compound & space group & system & method & remark & net spin on all the C atoms [electrons] & net spin on all the H atoms [electrons] & net spin on all the O atoms [electrons] & net spin on all the Si atoms [electrons] \\
\hline
4H-SiC & P63mc & O at an interstitial site adjacent to H at an interstitial site, spin-1/2 defect in the 0 charge state, near-C1 symmetry, 4H host & HSE06 & this charge is never the stable one & 0.28 & 0.01 & 0.01 & 0.69 \\